DFT results

Mn3InC in Pm-3m; r²SCAN with spin–orbit coupling; m_orb(Mn) for M ∥ c: 0.009 Bohr magnetons; m_orb(C) for M ∥ c: -0.003 Bohr magnetons; orbital moment μ_L of Mn for spins parallel to the a axis: 0.009 Bohr magnetons; orbital moment μ_L of C for spins parallel to the a axis: 0.000 Bohr magnetons
AsSeI in P21/c; HSE06 with spin–orbit coupling; intrinsic carrier concentration n_i at T = 900 K: 1.2e+15 cm^-3
SrZrO3 in Pnma; DFT (r2SCAN); electron effective mass including polaronic renormalisation: 1.4 m₀
Ba2Ir2Sn in C2/c; DFT (r2SCAN); absolute value of eQV_zz/h at the iridium nucleus: 189 MHz; highest nuclear quadrupole resonance frequency of iridium: 97.7 MHz
Y4O4Te3 in Amm2; r²SCAN shifted to the HSE06 gap; refractive index at 589 nm: 2.86
Ba5Sb2P in Pnma; r²SCAN+rVV10; Ba 5p electron count per atom (filled states): 6.0; occupied Ba 5p band centre relative to the VBM: -14.22 eV; Sb 5s electron count per atom (filled states): 1.8; occupied Sb 5s band centre relative to the VBM: -8.54 eV; Sb 5p electron count per atom (filled states): 5.0; occupied Sb 5p band centre relative to the VBM: -1.75 eV
Y2AgAu in P4/mmm; DFT (r2SCAN); V_zz at the Au nucleus: -4.94 ×10²¹ V/m²; asymmetry parameter η of the Au EFG tensor: 0.00; absolute value of eQV_zz/h at the gold nucleus: 65.3 MHz
Ba3Ir2O9 in R-3c; r²SCAN with spin–orbit coupling; m_orb(Ir) for M ∥ c: -0.039 Bohr magnetons; orbital moment μ_L of Ir for spins parallel to the a axis: -0.015 Bohr magnetons
PdAu2Sn4 in C2/m; DFT (r2SCAN); V_zz at the Au nucleus: -11.8 ×10²¹ V/m²; asymmetry parameter η of the Au EFG tensor: 0.53
TiSn2O4 in P42/mbc, Pm on Sn's site, in the growth that favours it most; r²SCAN with HSE06 band edges (remark: further charges may be stable); formation energy (charge +1, Fermi level at VBM): 0.35 eV
cubic Cu3NbS4(110) deposited on cubic La2Hf2O7(110); r²SCAN+rVV10; work of separation: 0.51 J/m2; dipole-induced potential shift at the interface: 3.10 eV
Bi4Te3S3 in R3m, free carriers (electrons); r²SCAN with spin–orbit coupling (remark: The undoped crystal's own electrons and holes change the coefficient by 10 μV/K or more up to 10¹⁹ per cm³ at 300 K, up to 10²⁰ at 600 K and up to 10²⁰ at 900 K, and the second set's often at heavier doping and lower temperature too. Those values, of which some even have their sign reversed, hang on the gap, and on giving electrons and holes the same relaxation time. r2SCAN usually makes a gap too narrow. HSE06 gives these bands a gap of 0.03 eV); thermopower at 300 K for a doping level of 1e+18 cm⁻³: 2 μV/K
CaYMo2O8 in I-4, at 300 K; r²SCAN+U; cutoff frequency for 50% of the phonon heat transport: 56 cm^-1; cutoff frequency for 90% of the phonon heat transport: 217 cm^-1
NaO3 in Imm2; DFT (r2SCAN); Na root mean square displacement (1D RMSD) at 298 K: 0.147 Å; O root mean square displacement (1D RMSD) at 298 K: 0.158 Å
YMnInTe3 in Cmcm; r²SCAN with spin–orbit coupling; Mn orbital moment for magnetization along [1 −0.54 0]: 0.041 Bohr magnetons; Mn orbital moment for magnetization along [1 0.15 0]: 0.040 Bohr magnetons
CoAl2 in Fd-3m; DFT (r2SCAN); first (lowest) plasmon energy: 18.28 eV